formula; symmetry; case; theory; work function [eV]
Ni4Pt5; I4/mmm; (001) surface; r2SCAN+rVV10; 5.60
W5Mo3; P4/mmm; (214) surface; DFT-r2SCAN; 4.19
TlLa2N; No. 63; (001) surface plane; DFT-r2SCAN; 2.59
Sn3LiTe4; No. 65; (201) surface plane; r2SCAN+rVV10; 4.72